amorphous InGaZnO4 generated with a cooling rate of 3 K/ps, In atom (with a share of the trapped electrons; neighbours O at 2.13, 2.20, 2.23, 2.35 and 2.46 Å; nearest metal Ga at 2.72 Å; 3.21 Å from the defect) at interstitial H (charge -1; as a hydroxyl; nearest metals Ga at 2.6 Å, Ga at 2.6 Å, Zn at 3.1 Å, Zn at 3.1 Å and Zn at 3.2 Å) by HSE06 ΔSCF on r2SCAN geometries (remark: not checked against measurements; a learned potential made the glass; metals trap two of the electrons, and in HSE06 such forms are almost never as stable as charge +1; includes a lasting rearrangement of the glass; without the cell's charged background, about 0.2 eV higher per unit of positive charge) → core-level In 3d binding-energy shift (relative to its element's mean in the defect-free film) -0.34 eV
amorphous In-Ga-Zn-O (In:Ga:Zn = 2:1:1), In atom (neighbours O at 2.04, 2.11, 2.13, 2.16, 2.17 and 2.54 Å; nearest metal Zn at 3.16 Å; 3.64 Å from the defect) at an O vacancy (charge +2; the missing O was bonded to 1 In and 2 Ga; nearest metals Ga at 2.3 Å, In at 2.5 Å, Ga at 2.6 Å, In at 3.1 Å and In at 3.6 Å) by HSE06 ΔSCF on r2SCAN geometries (remark: not checked against measurements; a learned potential made the glass; without the cell's charged background, about 0.2 eV higher per unit of positive charge) → core-level In 3d binding-energy shift (relative to its element's mean in the defect-free film) -0.80 eV
In2O3 in the amorphous phase, In atom (with a share of the trapped electrons; neighbours O at 2.10, 2.16, 2.25 and 2.43 Å; nearest metal In at 2.86 Å; 1.75 Å from the defect) at an O vacancy (charge 0; the missing O was bonded to 3 In; nearest metals In at 1.8 Å, In at 1.8 Å, In at 2.5 Å, In at 3.4 Å and In at 3.7 Å) by r2SCAN ΔSCF (remark: not checked against measurements; a learned potential made the glass) → core-level In 3d binding-energy shift (relative to its element's mean in the defect-free film) 0.08 eV